formula & symmetry & case & observed & method & remark & result \\
\hline
Hf2Sn3S10 & P-3m1 & - & - & r²SCAN+D3(BJ) & - & a-axis lattice constant 3.647 Å; c-axis length 29.62 Å \\
Ta2W5Mo & Pbam & - & - & rev-vdW-DF2 & - & density of states within about 0.4 eV of the Fermi energy 0.428 states/eV per atom \\
ScAu2Zn & Fm-3m & - & - & optPBE-vdW & - & density of states within about 0.2 eV of the Fermi energy 0.513 states/eV per atom; mean Fermi velocity ⟨vF⟩ 7.047 10⁵ m/s \\
Mg4Au3Cu & R-3m & (11-20) face, d_slab = 11.4 Å & - & HSE06 & doubtful: it includes the strain energy of another functional's geometry & E_surf 0.9 J/m^2 \\
MgZnO2 & I-42d & at a (001) biaxial strain of +0.75% & Mg0.5Zn0.5O (alloy): band gap 4.5 eV (film) & TM & - & calculated widest gap in the density of states around EF 1.879 eV; calculated ε(lowest unoccupied) − ε(highest occupied) 1.879 eV \\
Ta5Ru & C2/m & - & - & r²SCAN & - & smallest interatomic separation 2.775 Å \\
PdTe5 & P2/m & (100) surface, 10.2 Å film & - & r²SCAN & - & work function Φ 4.9 eV \\
K2NaAlP2 & Ibam & - & - & r²SCAN & - & calculated widest gap in the density of states around EF 2.101 eV; calculated ε(lowest unoccupied) − ε(highest occupied) 2.101 eV \\
platinum ditelluride & P6_3mc & sheet, 2L & - & r²SCAN+D3(BJ) & - & mean distance to the closest neighbouring atom 2.687 Å; height difference Δz between the highest and lowest atoms 8.521 Å; average spacing between neighboring layers 5.721 Å \\
Mo2S2SeTe & R3m & - & - & rVV10 & - & stiffness matrix element C13 17.99 GPa; stiffness matrix element C33 54.66 GPa; stiffness matrix element C44 14.05 GPa; νH 0.252 \\
TaNiGa & P-6m2 & (11-20) face, d_slab = 6.2 Å & - & optPBE-vdW & - & calculated Eg 0.0 eV \\
HfPd2In & - & (110) film, ≈10 Å thick, In → Sn substitution at the outermost In sites & - & mTASK & - & density of states within about 0.2 eV of the Fermi energy 0.422 states/eV per atom \\
Al4Nb3C6 & R-3m & neutral vacant C site (next to 3 Al and 3 Nb), 52 atoms per supercell & - & r²SCAN+SOC & - & density of states within about 0.4 eV of the Fermi energy 0.248 states/eV per atom \\
Ag2CuIn4 & C2/m & (001) face, d_slab = 5.4 Å & - & PBEsol & - & E_surf 0.7 J/m^2 \\
MgTa2N4 & Cmcm & neutral H interstitial defect, relative to the pure elements, supercell of 42 atoms & - & AM05 & doubtful: it includes the strain energy of another functional's geometry & energy of formation -0.2 eV \\
Ti2Ta & - & (10-11) film, ~9 Å thick & - & HSE06 & - & density of states within about 0.2 eV of the Fermi energy 1.293 states/eV per atom \\
Zn8S5Se3 & Pmm2 & - & - & HSE06 & - & calculated widest gap in the density of states around EF 2.517 eV; calculated ε(lowest unoccupied) − ε(highest occupied) 2.517 eV \\
CoOsF6 & R-3 & (11-20) face, d_slab = 5.2 Å & - & HSE06 & - & ionization potential (IP) 8.3 eV \\
Cd2HgZn2Se5 & R3m & - & - & DSH & - & calculated widest gap in the density of states around EF 1.407 eV; calculated ε(lowest unoccupied) − ε(highest occupied) 1.407 eV \\
Ta2MnRu & P4/mmm & (110) face, d_slab = 6.5 Å & - & r²SCAN & - & density of states within about 0.2 eV of the Fermi energy 0.742 states/eV per atom; spin polarisation near the Fermi level -39.97 %; largest local spin magnetic moment μ_spin 1.485 μB \\
Ir8Co & I4/mmm & (100) face, d_slab = 8.0 Å & - & PBEsol & - & net magnetization 0.1 μB per atom \\
BaY2O2 & I4/mmm & (101) face, d_slab = 7.7 Å & - & SevenNet-0 (machine-learned potential) & - & E_surf 0.4 J/m^2 \\
In3Ga5P7As & Pmm2 & neutral In vacancy (site 1 of 3), 32-atom cell & - & AM05 & doubtful & M_tot per cell 0.331 μB; largest local spin magnetic moment μ_spin 0.066 μB \\
Ga2SiO5 & Cmcm & - & - & HSE06 & - & calculated Eg 5.1 eV \\